Simulation summary

formula  symmetry  system  theory  result
ZrRuI6 (zirconium ruthenium iodide)  P31m  T/K = 600  r²SCAN+rVV10  median speed of heat-carrying phonons along the lowest-κ direction 0.83 km/s; median lifetime of the phonons responsible for heat conduction along the hardest heat-flow direction 8.7 ps
3R-molybdenum(IV) telluride  R3m  T/K = 300  r²SCAN+rVV10  median speed of the phonons responsible for heat conduction along the easiest heat-flow direction 2.0 km/s; median relaxation time τ of the heat carriers in the direction of maximum thermal conductivity 34 ps
BaB2S6  Cmce  T/K = 600  r²SCAN  median speed of the phonons responsible for heat conduction along the easiest heat-flow direction 1.6 km/s; median relaxation time τ of the heat carriers in the direction of maximum thermal conductivity 1.1 ps
Y2HfO5 (yttrium hafnium oxide)  Pnma  T/K = 600  r²SCAN  median speed of the phonons responsible for heat conduction along the easiest heat-flow direction 2.3 km/s; median relaxation time τ of the heat carriers in the direction of maximum thermal conductivity 3.6 ps
TeO3  P6322  at 600 K  r²SCAN  median speed of heat-carrying phonons along the lowest-κ direction 2.8 km/s; median lifetime of the phonons responsible for heat conduction along the hardest heat-flow direction 18 ps
HgGa4As4S  R3m  T/K = 600  r²SCAN  median speed of the phonons responsible for heat conduction along the easiest heat-flow direction 1.7 km/s; median relaxation time τ of the heat carriers in the direction of maximum thermal conductivity 5.4 ps
MnCr2Se4 (manganese chromium selenide)  C2/m  T/K = 600  r²SCAN  median speed of heat-carrying phonons along the lowest-κ direction 1.5 km/s; median lifetime of the phonons responsible for heat conduction along the hardest heat-flow direction 4.9 ps
Ba2Zn2P3 (barium zinc phosphide)  C2/m  T/K = 300  r²SCAN+rVV10  median speed of the phonons responsible for heat conduction along the easiest heat-flow direction 1.7 km/s; median relaxation time τ of the heat carriers in the direction of maximum thermal conductivity 4.8 ps
dysprosium oxysulfate (Dy2O2(SO4))  C2/c  T/K = 300  r²SCAN  median speed of heat-carrying phonons along the lowest-κ direction 1.6 km/s; median lifetime of the phonons responsible for heat conduction along the hardest heat-flow direction 6.8 ps
GdZnAsO  P4/nmm  T/K = 300  r²SCAN  median speed of the phonons responsible for heat conduction along the easiest heat-flow direction 1.8 km/s; median relaxation time τ of the heat carriers in the direction of maximum thermal conductivity 8.4 ps
BiGaAl2S6 (bismuth gallium aluminum sulfide)  C2/c  T/K = 300  r²SCAN+rVV10  median speed of heat-carrying phonons along the lowest-κ direction 0.83 km/s; median lifetime of the phonons responsible for heat conduction along the hardest heat-flow direction 16 ps
ZnGeAsP  R3m  at 300 K  r²SCAN  median speed of the phonons responsible for heat conduction along the easiest heat-flow direction 2.1 km/s; median relaxation time τ of the heat carriers in the direction of maximum thermal conductivity 60 ps
AlSiTe  R-3m  at 300 K  r²SCAN+rVV10  median speed of the phonons responsible for heat conduction along the easiest heat-flow direction 2.1 km/s; median relaxation time τ of the heat carriers in the direction of maximum thermal conductivity 51 ps
RbZnBP2O8  P-1  T/K = 600  r²SCAN  median speed of the phonons responsible for heat conduction along the easiest heat-flow direction 1.6 km/s; median relaxation time τ of the heat carriers in the direction of maximum thermal conductivity 0.42 ps
RbNb2PS10  Pc  at 300 K  r²SCAN  median speed of heat-carrying phonons along the lowest-κ direction 1.1 km/s; median lifetime of the phonons responsible for heat conduction along the hardest heat-flow direction 9.9 ps
Ba2Ag2ThSe5 (barium silver thorium selenide)  C2/m  T/K = 300  r²SCAN+rVV10  median speed of the phonons responsible for heat conduction along the easiest heat-flow direction 1.3 km/s; median relaxation time τ of the heat carriers in the direction of maximum thermal conductivity 8.2 ps